Simulation summary

| Formula | System | Theory | Remark | Infrared intensity per cell for polarization perpendicular to the surface [km/mol] |
|---|---|---|---|---|
| Q³ α-cristobalite SiO2(101) surface (4.9 SiOH nm⁻²) | band of the Si-O stretch of O bonded to Hf and Si (mixed with the Hf-O stretch of O bonded to Hf and Si; one mode per cell) at the reacting site after the step O-SiMe3* + HfCl4 → O-HfCl3* + SiMe3Cl (earlier: SiMe3(NMe2) binds at O-H and loses NMe2 as HNMe2), 1.6 nm² cell | rev-vdW-DF2 | not checked against measurements; the product may have lower forms | 370 |